Calculations on palladium on the platinum site in Zr<sub>4</sub>PtGa<sub>3</sub> (Pmm2, orthorhombic) (1 in 4) with BEEF-vdW yield a ΔE<sub>sub</sub> of 0.92 eV.
Calculations on copper on the cobalt site (site 3 of 3) in Ti<sub>2</sub>Co<sub>3</sub>Sn<sub>2</sub> (R3m, rhombohedral) (1 in 12) with DFT (PBEsol) yield a ΔE<sub>sub</sub> of 0.55 eV.
With r2SCAN+D3(BJ), we obtain for Zn substituting for As in AsSBr (P21/m) (1 in 8) a ΔE<sub>sub</sub> of -0.75 eV.
Calculations on magnesium on the titanium site (site 2 of 4) in Ti<sub>9</sub>NbZn<sub>2</sub> (P4/mmm, tetragonal) (1 in 18) with r2SCAN+SOC (remark: doubtful: it includes the strain energy of another functional's geometry) yield a ΔE<sub>sub</sub> of 0.58 eV.
Calculations on chromium on the copper site in cuprite cuprous oxide (1 in 16) with r2SCAN+rVV10 (remark: doubtful: it includes the strain energy of another functional's geometry) yield a ΔE<sub>sub</sub> of -0.36 eV.
With r2SCAN+SOC, we obtain for germanium on the tellurium site in TlSe-type In<sub>0.5</sub>Ga<sub>0.5</sub>Te (I4/mcm, tetragonal) (1 in 16) (remark: doubtful: it includes the strain energy of another functional's geometry) a ΔE<sub>sub</sub> of 1.92 eV.
With r2SCAN meta-GGA, we obtain for In substituting for Sn in MgAg2Sn (P4/mmm) (1 in 8) (remark: doubtful) a ΔE<sub>sub</sub> of -0.17 eV.
Calculations on In substituting for Sr in BaSr2AlO4F (I4/mcm) (1 in 8) with OFR2 (remark: doubtful: it includes the strain energy of another functional's geometry) yield a ΔE<sub>sub</sub> of 4.88 eV.
Calculations on tantalum on the scandium site in ScNi<sub>2</sub>Cu<sub>4</sub> (I4/mmm, tetragonal) (1 in 4) with DFT-LDA (remark: doubtful: it includes the strain energy of another functional's geometry) yield a ΔE<sub>sub</sub> of 1.81 eV.
Calculations on silicon on the phosphorus site (site 2 of 3) in In<sub>3</sub>Ga<sub>4</sub>P<sub>3</sub>As<sub>4</sub> (Cm, monoclinic) (1 in 9) with r2SCAN meta-GGA (remark: doubtful) yield a ΔE<sub>sub</sub> of 1.90 eV.
With DFT (PBEsol), we obtain for barium on the lanthanum site (7-fold site) in X1-lanthanum oxyorthosilicate (1 in 8) a ΔE<sub>sub</sub> of 4.16 eV.
With vdW-DF-cx, we obtain for nitrogen on the oxygen site in MoOCl<sub>3</sub> (molybdenum oxytrichloride) (C2, monoclinic) (1 in 6) (remark: doubtful: it includes the strain energy of another functional's geometry) a ΔE<sub>sub</sub> of 2.39 eV.
Calculations on carbon on the phosphorus site in ZrP<sub>2</sub>S<sub>6</sub> (P4<sub>2</sub>/m, tetragonal) (1 in 8) with DFT-LDA yield a ΔE<sub>sub</sub> of 2.07 eV.
Calculations on germanium on the silicon site (next to 2 Ni) in HfPt<sub>2</sub>NiSi<sub>4</sub> (Pm, monoclinic) (1 in 16) with r2SCAN meta-GGA yield a ΔE<sub>sub</sub> of 0.42 eV.
With DFT (PBEsol), we obtain for silicon on the oxygen site (site 1 of 3) in gamma-trititanium pentoxide (C2/c, monoclinic) (1 in 20) a ΔE<sub>sub</sub> of 8.02 eV.
Calculations on P substituting for Te (site 2 of 2) in Sn2AsTe (P-3m1) (1 in 9) with DFT (PBEsol) yield a ΔE<sub>sub</sub> of 0.59 eV.
With PET-OMat-S (machine-learned potential), we obtain for iron on the germanium site in Cu<sub>2</sub>ZnGeTe<sub>4</sub> (I-4, tetragonal) (1 in 4) a ΔE<sub>sub</sub> of 0.80 eV.
With r2SCAN+D3(BJ), we obtain for gallium on the cadmium site in CdZn<sub>2</sub>S<sub>3</sub> (Imm2, orthorhombic) (1 in 5) a ΔE<sub>sub</sub> of 1.46 eV.
Calculations on bismuth on the arsenic site (9-fold site) in SrRh<sub>6</sub>As<sub>4</sub> (P-6m2, hexagonal) (1 in 12) with r2SCAN meta-GGA yield a ΔE<sub>sub</sub> of 1.87 eV.
With DFT-LDA, we obtain for germanium on the mercury site in hexagonal mercuric oxide (1 in 12) (remark: doubtful: it includes the strain energy of another functional's geometry) a ΔE<sub>sub</sub> of -2.26 eV.
With HSE06 hybrid DFT, we obtain for nickel on the copper site (8-fold site) in Ca<sub>2</sub>MgCu<sub>3</sub>Sn<sub>4</sub> (C222, orthorhombic) (1 in 9) a ΔE<sub>sub</sub> of 0.13 eV.
With DFT (PBEsol), we obtain for cadmium on the silver site in Ag<sub>3</sub>Sn (Pm-3m, cubic) (1 in 24) a ΔE<sub>sub</sub> of 0.03 eV.
With MACE-MPA-0 (machine-learned potential), we obtain for selenium on the oxygen site (4-fold site) in Pb<sub>3</sub>O<sub>4</sub> (red lead) (Pbam, orthorhombic) (1 in 16) a ΔE<sub>sub</sub> of 2.24 eV.
Calculations on copper on the zinc site in Sc<sub>4</sub>Co<sub>3</sub>Zn (P4/mmm, tetragonal) (1 in 4) with DFT (PBEsol) yield a ΔE<sub>sub</sub> of 0.19 eV.
With SevenNet-0 (machine-learned potential), we obtain for phosphorus on the oxygen site (site 4 of 4) in La<sub>3</sub>InO<sub>6</sub> (Cmc2<sub>1</sub>, orthorhombic) (1 in 24) a ΔE<sub>sub</sub> of 4.94 eV.
With r2SCAN+D3(BJ), we obtain for lutetium on the tantalum site (site 2 of 2) in 4H(b)-tantalum diselenide (1 in 12) a ΔE<sub>sub</sub> of -0.97 eV.
With r2SCAN meta-GGA, we obtain for vanadium on the indium site in TiAl3-type Pd<sub>3</sub>In (I4/mmm, tetragonal) (1 in 8) a ΔE<sub>sub</sub> of 1.19 eV.
Calculations on silicon on the germanium site in TiRh<sub>4</sub>Zn<sub>2</sub>Ge (P4/mmm, tetragonal) (1 in 4) with r2SCAN meta-GGA yield a ΔE<sub>sub</sub> of -0.70 eV.
With DFT (PBEsol), we obtain for bromine on the selenium site (site 1 of 2) in MgAg<sub>2</sub>SiSSe<sub>3</sub> (Cm, monoclinic) (1 in 12) a ΔE<sub>sub</sub> of 0.68 eV.
With BEEF-vdW, we obtain for indium on the silver site in YPtAg<sub>2</sub> (I4/mmm, tetragonal) (1 in 18) (remark: doubtful: it includes the strain energy of another functional's geometry) a ΔE<sub>sub</sub> of 0.12 eV.
With DFT (PBEsol), we obtain for cobalt on the iridium site in Ti<sub>4</sub>MnIr (P4/mmm, tetragonal) (1 in 4) a ΔE<sub>sub</sub> of 1.17 eV.
Calculations on palladium on the gold site in NaAuGe (Imm2, orthorhombic) (1 in 8) with DFT (PBEsol) yield a ΔE<sub>sub</sub> of 0.07 eV.